First-principles data

When trigonal SrPbTeO6 (P312) is calculated with PBEsol, the Debye temperature Θ_D from the average sound velocity is 334.5 K.
When orthorhombic RuPd3Pt2Si3 (Amm2) is calculated with r2SCAN, the Debye temperature Θ_D from the average sound velocity is 292.2 K.
When orthorhombic KHg2F5 (Immm) is calculated with r2SCAN, the Debye temperature Θ_D from the average sound velocity is 214.2 K.
We ran r2SCAN on tetragonal TlLiZnS2 (I-4m2) and found that its Debye temperature Θ_D from the average sound velocity is 197.3 K.
When orthorhombic Y8Te3Se (Amm2) is calculated with r2SCAN, the Debye temperature Θ_D from the average sound velocity is 263.6 K.
When tetragonal Sr2IrH5 (I4mm) is calculated with LDA, the Debye temperature Θ_D from the average sound velocity is 322.3 K.
We ran PBEsol on monoclinic Tl2BaCd2Se4 (C2/m) and found that its Debye temperature Θ_D from the average sound velocity is 106.7 K.
When monoclinic SrCF (C2/m) is calculated with PBEsol, the Debye temperature Θ_D from the average sound velocity is 261.8 K.
We ran PBEsol on rhombohedral CsRhS2 (R-3m) and found that its Debye temperature Θ_D from the average sound velocity is 312.3 K.
We ran r2SCAN on monoclinic Sr3Al2Cd4 (C2/m) and found that its Debye temperature Θ_D from the average sound velocity is 232.9 K.
We ran PBEsol on tetragonal CuCd2ScTe4 (I-42m) and found that its Debye temperature Θ_D from the average sound velocity is 150.5 K.
When tetragonal CdHgSe2 (P4/mmm) (lattice fixed to that of CdHgS2) is calculated with r2SCAN, the Debye temperature Θ_D from the average sound velocity is 239.0 K.
When rhombohedral Rb2KAg3Sb2 (R-3m) is calculated with PBEsol, the Debye temperature Θ_D from the average sound velocity is 129.9 K.
We ran HSE06 on orthorhombic V3Al (Cmcm) and found that its Debye temperature Θ_D from the average sound velocity is 537.5 K.
We ran HSE06 on tetragonal NbCu2 (I4/mmm) (lattice fixed to that of MoCu2) and found that its Debye temperature Θ_D from the average sound velocity is 316.1 K.
When monoclinic Rb4IrS4 (C2/m) is calculated with HISS (remark: not the ground state), the Debye temperature Θ_D from the average sound velocity is 165.6 K.
We ran r2SCAN on tetragonal Sc2TeN (P4/mmm) and found that its Debye temperature Θ_D from the average sound velocity is 438.8 K.
We ran PBEsol on Zr2O (P-3m1) and found that its Debye temperature Θ_D from the average sound velocity is 473.9 K.
When TaCu3 (P-6m2) is calculated with r2SCAN, the Debye temperature Θ_D from the average sound velocity is 256.9 K.
When 2H-silicon carbide is calculated with PBEsol, the Debye temperature Θ_D from the average sound velocity is 1135 K. Measurements on SiC (3C, F-43m) find a Debye temperature of 1200 K (300 K).
We ran PBEsol on AgCl (R3m) and found that its Debye temperature Θ_D from the average sound velocity is 80.13 K. In experiments on AgCl (Fm-3m), the Debye temperature is 180 K.
We ran PBEsol on monoclinic Ti3C2O (C2/m) and found that its Debye temperature Θ_D from the average sound velocity is 892.8 K.
We ran HSE12s on tetragonal BeCo2Si (P4/mmm) and found that its Debye temperature Θ_D from the average sound velocity is 759.5 K.
When MgZn3SSe3 (P3m1) is calculated with PBEsol, the Debye temperature Θ_D from the average sound velocity is 268.9 K.